DFT results

r2SCAN with semicore states run on a-InGaZnO4 model prepared by cooling at 3 K/ps, O atom (bonded to 2 In and 1 Ga at 1.88 to 2.20 Å), pristine structure from quench run 4 (remark: such values missed their lab check; a learned potential made the glass) finished: NQCC C_Q for ¹⁷O = 5.53 MHz
r²SCAN run on amorphous In2O3, O atom (bonded to 3 In; to 4 In without the defect; 3.29 Å from the defect) at an O vacancy (charge +2; the missing O was bonded to 3 In; nearest metals In at 2.1 Å, In at 2.5 Å, In at 3.3 Å, In at 3.4 Å and In at 3.5 Å) (remark: such values missed their lab check; a learned potential made the glass; includes a lasting rearrangement of the glass) finished: NQCC C_Q for ¹⁷O = -4.48 MHz, quadrupolar asymmetry parameter ηQ = 0.60
HSE06 on r2SCAN geometries run on amorphous In-Ga-Zn-O (In:Ga:Zn = 5:1:3), O atom (bonded to 3 In and 1 Ga at 1.86 to 2.39 Å), pristine structure from quench run 3 (remark: such values missed their lab check; a learned potential made the glass) finished: NQCC C_Q for ¹⁷O = 2.17 MHz
r²SCAN run on amorphous In-Ga-Zn-O (In:Ga:Zn = 4:2:3), O atom (bonded to 2 In and 2 Ga; 2.94 Å from the defect) at an O vacancy holding two H (charge 0; as two H on metals; the missing O was bonded to 3 In and 1 Zn; nearest metals Zn at 2.1 Å, In at 2.2 Å, In at 2.3 Å, In at 2.5 Å and Zn at 3.1 Å) (remark: such values missed their lab check; a learned potential made the glass) finished: NQCC C_Q for ¹⁷O = 3.76 MHz, quadrupolar asymmetry parameter ηQ = 0.40
LAK on r2SCAN geometries run on amorphous In-Ga-Zn oxide (In:Ga:Zn = 2:1:1), O atom (bonded to 3 In and 1 Zn; 3.32 Å from the defect) at an O vacancy holding one H (charge +1; as H on metal; the missing O was bonded to 1 Ga and 2 Zn; nearest metals Ga at 1.9 Å, Zn at 2.0 Å, Zn at 2.8 Å, Zn at 3.0 Å and Zn at 3.3 Å) (remark: such values missed their lab check; a learned potential made the glass) finished: NQCC C_Q for ¹⁷O = 3.99 MHz
HSE06 on r2SCAN geometries run on amorphous In-Ga-Zn-O (In:Ga:Zn = 1:2:1), O atom (bonded to 3 Ga; 2.50 Å from the defect) at an O vacancy (charge +2; the missing O was bonded to 2 Ga and 1 Zn; nearest metals Zn at 2.2 Å, Ga at 2.3 Å, Ga at 2.3 Å, Ga at 3.0 Å and Ga at 3.2 Å) (remark: such values missed their lab check; a learned potential made the glass) finished: NQCC C_Q for ¹⁷O = 6.42 MHz
r²SCAN run on amorphous ternary oxide containing indium and gallium in a mole ratio of 1 to 5, O atom (bonded to 1 In and 2 Ga; to 2 In and 2 Ga without the defect; 2.67 Å from the defect) at interstitial H (charge -1; as a hydroxyl; nearest metals Ga at 2.3 Å, Ga at 2.4 Å, In at 2.6 Å, Ga at 2.8 Å and Ga at 3.0 Å) (remark: such values missed their lab check; a learned potential made the glass; metals trap two of the electrons, and in HSE06 such forms are almost never as stable as charge +1) finished: NQCC C_Q for ¹⁷O = 4.68 MHz, quadrupolar asymmetry parameter ηQ = 0.22
r²SCAN run on amorphous In-Ga-Zn-O (In:Ga:Zn = 1:1:4), O atom (bonded to 4 Zn; 3.03 Å from the defect) at an O vacancy (charge 0; the missing O was bonded to 1 Ga and 3 Zn; nearest metals Zn at 1.5 Å, Ga at 1.6 Å, Zn at 2.2 Å, Zn at 2.6 Å and Zn at 2.8 Å) (remark: such values missed their lab check; a learned potential made the glass; includes a lasting rearrangement of the glass; the sign means little, as η is near 1) finished: NQCC C_Q for ¹⁷O = -2.58 MHz, quadrupolar asymmetry parameter ηQ = 0.93